DFT results

## Sb4Se3SI4 (space group Pm, no. 6)
PBE+D3(BJ) results
mean Se–neighbor distance (3 nearest neighbors): 2.743 angstrom
mean S–neighbor distance (3 nearest neighbors): 2.634 angstrom